First-principles data

three-step thermal ALD of rhodium on the Rh(111) surface with a Rh(hfacac)(CO)₂–O₂–H₂ pulse sequence, doses: 10 Pa for 2 s then 100 Pa for 10 s then 100 Pa for 10 s, with 5 s purges, hfac: hexafluoroacetylacetonate by a mean-field microkinetic model on RPBE//rev-vdW-DF2 (worse than guessing on published processes) (remark: this model missed its lab check; depends on steps whose barriers are unknown; the model has no sink for the precursor's carbon, so any that stays limits growth; self-limited growth) → net number of Rh atoms deposited per unit area per cycle at 200 °C 0.20 atoms/nm², net number of Rh atoms deposited per unit area per cycle at 300 °C 0.55 atoms/nm²